Computed values

Within r2SCAN, Pd6VSb (P4/mmm) is found to have a Bader partial charge averaged over V sites of 1.27 e, a Bader partial charge averaged over Pd sites of -0.31 e and a Bader partial charge averaged over Sb sites of 0.61 e. GaZnAg5 (P4/mmm) was studied in r2SCAN, where its Bader partial charge averaged over Ag sites equals -0.11 e, its Bader partial charge averaged over Zn sites equals 0.28 e and its Bader partial charge averaged over Ga sites equals 0.25 e. Na3CrH6 (R-3) was studied in r2SCAN, where its Bader partial charge averaged over Na sites equals 0.85 e, its Bader partial charge averaged over Cr sites equals 1.25 e and its Bader partial charge averaged over H sites equals -0.63 e. Co2YLaGe2C (Cm) was studied in r2SCAN, where its Bader partial charge averaged over La sites equals 1.50 e, its Bader partial charge averaged over Y sites equals 1.74 e, its Bader partial charge averaged over Co sites equals -0.11 e, its Bader partial charge averaged over Ge sites equals -0.84 e and its Bader partial charge averaged over C sites equals -1.33 e. Within r2SCAN+rVV10, VRb3S3 (P21/c) is found to have a Bader partial charge averaged over Rb sites of 0.80 e, a Bader partial charge averaged over V sites of 1.44 e and a Bader partial charge averaged over S sites of -1.28 e. In3Sr2 (Fdd2) was studied in r2SCAN, where its Bader partial charge averaged over Sr sites equals 1.32 e and its Bader partial charge averaged over In sites equals -0.88 e. PrCe5N6 (C2/m) was studied in r2SCAN, where its Bader partial charge averaged over Ce sites equals 1.78 e, its Bader partial charge averaged over Pr sites equals 1.70 e and its Bader partial charge averaged over N sites equals -1.77 e. Au2AgSr2 (Immm) was studied in r2SCAN, where its Bader partial charge averaged over Sr sites equals 1.37 e, its Bader partial charge averaged over Ag sites equals -0.47 e and its Bader partial charge averaged over Au sites equals -1.13 e. Within r2SCAN, Pt2Ir (I4/mmm) is found to have a Bader partial charge averaged over Ir sites of 0.14 e and a Bader partial charge averaged over Pt sites of -0.07 e. CuMg3 (Pnma) was studied in r2SCAN, where its Bader partial charge averaged over Mg sites equals 1.32 e and its Bader partial charge averaged over Cu sites equals -3.95 e. Ba4Mo3O10 (C2/m) was studied in r2SCAN+U, where its Bader partial charge averaged over Ba sites equals 1.56 e, its Bader partial charge averaged over Mo sites equals 2.29 e and its Bader partial charge averaged over O sites equals -1.31 e. Within r2SCAN+rVV10, C34H20N2O8 (P-1) is found to have a Bader partial charge averaged over C sites of 0.28 e, a Bader partial charge averaged over H sites of 0.14 e, a Bader partial charge averaged over O sites of -1.22 e and a Bader partial charge averaged over N sites of -1.29 e. Nd2ONCl (P3m1) was studied in r2SCAN, where its Bader partial charge averaged over Nd sites equals 2.00 e, its Bader partial charge averaged over O sites equals -1.40 e, its Bader partial charge averaged over N sites equals -1.76 e and its Bader partial charge averaged over Cl sites equals -0.83 e. Within r2SCAN, PtTh3 (Cmcm) is found to have a Bader partial charge averaged over Th sites of 0.68 e and a Bader partial charge averaged over Pt sites of -2.05 e. Within r2SCAN, Nb5TiC6 (C2/m) is found to have a Bader partial charge averaged over Ti sites of 1.77 e, a Bader partial charge averaged over Nb sites of 1.86 e and a Bader partial charge averaged over C sites of -1.84 e. Within r2SCAN+rVV10, Bi2Sr6AsS (P21/c) is found to have a Bader partial charge averaged over Sr sites of 1.36 e, a Bader partial charge averaged over Bi sites of -2.17 e, a Bader partial charge averaged over As sites of -2.15 e and a Bader partial charge averaged over S sites of -1.66 e. Within r2SCAN+rVV10, AuS3O9F3 (P21/c) is found to have a Bader partial charge averaged over Au sites of 1.38 e, a Bader partial charge averaged over S sites of 4.04 e, a Bader partial charge averaged over O sites of -1.26 e and a Bader partial charge averaged over F sites of -0.71 e. IrBa3K3O8 (R-3m) was studied in r2SCAN, where its Bader partial charge averaged over K sites equals 0.83 e, its Bader partial charge averaged over Ba sites equals 1.53 e, its Bader partial charge averaged over Ir sites equals 2.33 e and its Bader partial charge averaged over O sites equals -1.18 e. Mo5W7 (C2/m) was studied in r2SCAN, where its Bader partial charge averaged over W sites equals -0.06 e and its Bader partial charge averaged over Mo sites equals 0.08 e. Within r2SCAN, Al3Pd (P21/m) is found to have a Bader partial charge averaged over Pd sites of -3.27 e and a Bader partial charge averaged over Al sites of 1.09 e. Within r2SCAN, Al3RhZr3Ge2 (P-62m) is found to have a Bader partial charge averaged over Zr sites of 1.39 e, a Bader partial charge averaged over Rh sites of -3.66 e, a Bader partial charge averaged over Al sites of 1.39 e and a Bader partial charge averaged over Ge sites of -2.34 e. Zn8Ni4Y (I4/mmm) was studied in r2SCAN, where its Bader partial charge averaged over Y sites equals 1.70 e, its Bader partial charge averaged over Ni sites equals -0.44 e and its Bader partial charge averaged over Zn sites equals 0.01 e. Within r2SCAN, SnMgGeO5 (C2/c) is found to have a Bader partial charge averaged over Mg sites of 1.79 e, a Bader partial charge averaged over Sn sites of 2.62 e, a Bader partial charge averaged over Ge sites of 2.46 e and a Bader partial charge averaged over O sites of -1.37 e. Within r2SCAN, SnGa2Ag2 (C2/m) is found to have a Bader partial charge averaged over Ag sites of -0.20 e, a Bader partial charge averaged over Ga sites of 0.12 e and a Bader partial charge averaged over Sn sites of 0.18 e.